CaFe2O4-type strontium indate(001) by DFT-r2SCAN -> E_surf 1.22 J m⁻²
Ni₆RuZn(103) (I4₁/amd) by DFT-r2SCAN -> E_surf 2.16 J m⁻²
La₇Ti₈Sb₈AsO₄₈(101̄) (P1) by DFT-r2SCAN -> E_surf 0.94 J m⁻²
Lu3Mg2GaGe2O12 (I41/acd), (100) surface by DFT-r2SCAN (remark: may be polar) -> E_surf 1.82 J m⁻²